Crystal & Symmetry & Case & Method & Result \\
\hline
tetragonal ZnHgSe$_{2}$ & P$\bar{4}$m2, tetragonal & - & DFT (LDA) & lowest optical phonon at the zone centre (negative if imaginary) 37.78 cm⁻¹ \\
hexagonal LaIr$_{3}$Ge$_{2}$ & P6/mmm, hexagonal & +3% uniaxial strain along [1-100] & DFT-PBE & volume 18.5 Å³ per atom \\